First-principles data

Formula & Space group & System & Theory & Remark & Result \\
\hline
CrScC$_2$ & P4/nmm & - & mBEEF & - & density of states within about 0.2 eV of the Fermi energy 0.472 states/eV per atom \\
InAlFe$_3$Si$_3$ & P$\bar{1}$ & +2% biaxial strain in the (001) plane, other dimensions held & GW (G0W0 from HSE06) & - & calculated energy gap 1.04 eV \\
tantalum phosphide (TaP) & Cmcm & - & SCAN & - & V/N 15.2 Å3/atom \\
Ru$_2$Co$_3$Mo$_3$ & Pmm2 & - & DFT (r2SCAN) & doubtful & incompressibility 241 GPa \\
NiRh$_6$Co & I4/mmm & - & PET-OMat-S (machine-learned potential) & - & V/N 13.4 Å3/atom \\
Al$_2$Co$_3$ & P4/mmm & +1.5% biaxial strain in the (001) plane & rSCAN & - & density of states within about 0.2 eV of the Fermi energy 0.582 states/eV per atom; spin polarization around the Fermi energy -25.93 %; largest local spin magnetic moment μ$_{spin}$ 2.067 μ_B \\
Au$_8$Pt & I4/mmm & - & PET-OMAD-S (machine-learned potential) & - & V/N 16.7 Å3/atom \\
Rh3Co2 & Cmmm & - & DFT (r2SCAN) & doubtful & V/N 12.9 Å3/atom \\
Pd$_3$MoSi$_5$ & P3m1 & - & PBEsol+DMFT & - & largest long-lived d-shell local moment in the paramagnetic state 0.297 μ_B; maximum instantaneous local moment of a d shell 1.842 μ_B; quasiparticle mass enhancement 1.130 \\
MoZr$_2$C$_2$ & P$\bar{6}$m2 & on the lattice of Ti2MoC2 & hybrid DFT (HSE06) & - & calculated energy gap 0.00 eV \\
LaCo2P & Cmmm & no spin & DFT-PBEsol & - & calculated energy gap 0.00 eV \\
GaCsTe$_2$ & Ama2 & - & HSEsol & - & calculated energy gap 2.22 eV \\
Sc$_4$AlC$_2$Pb & P$\bar{6}$m2 & - & hybrid DFT (HSE06) & - & lowest optical phonon frequency at Γ (imaginary shown as negative) 57.18 cm^-1 \\
barium iron tantalate (Ba$_2$FeTaO$_6$) & Fm$\bar{3}$m & P4/mmm order with 100% unlike pairs & DFT-PBEsol & not the ground state & largest local spin magnetic moment μ$_{spin}$ 3.945 μ_B; configurational energy relative to the ordered P4/mmm structure containing 33% unlike pairs -7.624 meV atom⁻¹ \\
ZnMgBa$_2$N & P4/mmm & - & rev-vdW-DF2 & - & formation energy from the elements -0.38 eV atom⁻¹ \\
Al$_5$FePdSr & Imm2 & - & PET-OMat-S (machine-learned potential) & - & incompressibility 66 GPa \\